DFT-HSE06 gives cubic Ti3SiC [Pm-3m, No. 221] (cell parameters taken from Ti3GaC) a density of states within about 0.2 eV of the Fermi energy of 0.670 states/eV per atom. DFT (LDA) predicts that cubic Ta2WTi [Fm-3m, No. 225] has a density of states within about 0.2 eV of the Fermi energy of 1.395 states/eV per atom and an average Fermi velocity of 4.840 10⁵ m/s. DFT (LDA) predicts that orthorhombic NbZr3Ga2 [Fmm2, No. 42] (remark: doubtful: the average over energy may be far from the value at the Fermi level itself, and can even change the other way) has a density of states within about 0.2 eV of the Fermi energy of 0.775 states/eV per atom. DFT-r2SCAN predicts that tetragonal BaSr2GaO [P4/mmm, No. 123] has a density of states within about 0.2 eV of the Fermi energy of 0.779 states/eV per atom, a Drude ħω_p (rms average over x, y and z) of 2.894 eV, an ab-plane unscreened plasma frequency of 3.072 eV, a Drude plasma energy ħω_p along the c axis of 2.501 eV, a mean ρ0 × λ over crystal directions of 22.21 10⁻¹⁶ Ω m² and a ρ0λ within the basal plane of 19.45 10⁻¹⁶ Ω m².